{"formula": "Eu2FeH6", "sg": "Fm-3m, No. 225", "case": "(001) in-plane biaxial strain of +1%", "xc": "MACE-MPA-0 (machine-learned potential)", "energy relative to the unstrained cell [meV/atom]": 0.906, "mean in-plane stress, positive in tension [GPa]": 1.365}
{"formula": "HfAuAl", "sg": "F-43m", "case": "+1% biaxial strain in the (001) plane, other dimensions held", "xc": "SCAN", "energy relative to the unstrained cell [meV/atom]": 3.862, "mean in-plane stress, positive in tension [GPa]": 3.098}
{"formula": "BeCd3S2Se2", "sg": "R3m, No. 160", "case": "(10-10) in-plane biaxial strain of -0.5%", "xc": "DFT (PBEsol)", "energy relative to the unstrained cell [meV/atom]": 0.340, "mean in-plane stress, positive in tension [GPa]": -0.464}
{"formula": "γ-TaNO", "case": "(100) in-plane biaxial strain of -2.4%", "xc": "DFT (PBEsol)", "energy relative to the unstrained cell [meV/atom]": 16.96, "mean in-plane stress, positive in tension [GPa]": -8.381}